DFT results

r2SCAN run on heavily doped Ge (Fd-3m) with V substituting for 1.56% of the host atoms (6.8×10²⁰ cm⁻³), neutral dopant in a -43m configuration, repeated periodically, cell clamped at the dopant-free r2SCAN lattice (remark: not checked against measurements) finished: average V nearest-neighbor distance = 2.466 angstrom, displacement Δr of V relative to the host lattice site = 0.00 angstrom, magnetic moment per dopant atom = 2.13 μB, mean radius R_1 of the replaced atom's first coordination shell in the dopant-free host = 2.458 angstrom
r2SCAN run on heavily vanadium-doped 3C-SiC (F-43m, doping concentration 3.0×10²¹ cm⁻³, 6.25% Si-site substitution), neutral dopant in a -42m configuration, repeated periodically, cell clamped at the dopant-free r2SCAN lattice (remark: not checked against measurements; another form is close in energy, and other methods may prefer it) finished: average V nearest-neighbor distance = 1.965 angstrom, displacement Δr of V relative to the host lattice site = 0.00 angstrom, magnetic moment per dopant atom = 1 μB, mean radius R_1 of the replaced atom's first coordination shell in the dopant-free host = 1.887 angstrom, average linear lattice strain if the cell were allowed to relax = 0.394 %, lattice strain Δa/a_0 normalised by the number of dopant atoms per unit volume = 1.30 Å3